DFT results

Calculations on ZrPd3Au2 [Cmmm] (-2% biaxial strain in the (001) plane) with DFT-PBEsol yield a V/N of 15.8 Å3/atom.
With DFT-PBEsol, we obtain for Au₂Ga₂SeTe₃ [C2] a formation energy of -0.20 eV/atom.
Calculations on ordered SnS₀.₂Te₀.₈ [C2/m] with SevenNet-l3i5 (machine-learned potential) yield a formation energy of -0.31 eV/atom.
With HISS, we obtain for Zn₂SnTe₂Se₂ [P2] (4 GPa) a V/N of 26.4 Å3/atom.